Simulation summary

r2SCAN gives ordered Zr0.5Ti0.5Fe (space group No. 123) a N(EF) of 0.69 per eV per atom.